DFT results

Task: estimate the PBEsol result for Re_Ge in L12 Fe3Ge (on 1 of 8 sublattice sites) (remark: doubtful).
Answer: mean density of states in a window of roughly ±0.4 eV centred on E_F 0.992 states/eV per atom, spin polarization around the Fermi energy -41.17 %, net spin magnetisation per cell 46.01 Bohr magnetons and largest local spin magnetic moment μ_spin 2.134 Bohr magnetons

Q: What does PBEsol give for Ga_Zn (5-fold site) in monoclinic Ca3Cu3Zn8 (#12) (on 1 of 16 sublattice sites)?
A: The mean density of states in a window of roughly ±0.4 eV centred on E_F is 0.420 states/eV per atom.

Task: estimate the r2SCAN-L result for neutral C_i in hexagonal IrCu3 (#194) (24 atoms per supercell).
Answer: mean density of states in a window of roughly ±0.4 eV centred on E_F 0.719 states/eV per atom

Task: estimate the r2SCAN+rVV10 result for Pb_Ge (4-fold site) in tetragonal BaIrGe3 (#107) (on 1 of 15 sublattice sites).
Answer: mean density of states in a window of roughly ±0.4 eV centred on E_F 0.382 states/eV per atom

Task: estimate the HSE06 result for Nb substituting for Hf (6-fold site) in Hf2Rh (Fd-3m) (1 in 16).
Answer: mean density of states in a window of roughly ±0.4 eV centred on E_F 0.642 states/eV per atom

Q: What does HSE06 give for monoclinic BaCaSnSb2 (#5)?
A: The mean density of states in a window of roughly ±0.4 eV centred on E_F is 0.303 states/eV per atom.

Task: estimate the OFR2 result for 1T-VS2 (P-3m1).
Answer: mean density of states in a window of roughly ±0.4 eV centred on E_F 0.567 states/eV per atom, spin polarization around the Fermi energy 43.35 % and largest local spin magnetic moment μ_spin 0.939 Bohr magnetons

Q: What does r2SCAN+SOC give for Nb_In (site 2 of 2) in tetragonal Ti2In5 (#127) (x_Nb = 10%)?
A: The mean density of states in a window of roughly ±0.4 eV centred on E_F is 0.715 states/eV per atom.

Task: estimate the LDA result for As_Pt in fluorite-type PtIn2 (on 1 of 8 sublattice sites).
Answer: mean density of states in a window of roughly ±0.4 eV centred on E_F 0.348 states/eV per atom

Task: estimate the LDA result for Si_Al (5-fold site) in monoclinic La2Ag2Al3 (#12) (on 1 of 12 sublattice sites).
Answer: mean density of states in a window of roughly ±0.4 eV centred on E_F 0.608 states/eV per atom

Task: estimate the BEEF-vdW result for monoclinic LaMn4Al8 (#12) (remark: not the ground state).
Answer: mean density of states in a window of roughly ±0.4 eV centred on E_F 0.664 states/eV per atom, spin polarization around the Fermi energy -31.25 % and largest local spin magnetic moment μ_spin 2.472 Bohr magnetons

Task: estimate the PBEsol result for Ti3AlC (R-3m).
Answer: mean density of states in a window of roughly ±0.4 eV centred on E_F 0.661 states/eV per atom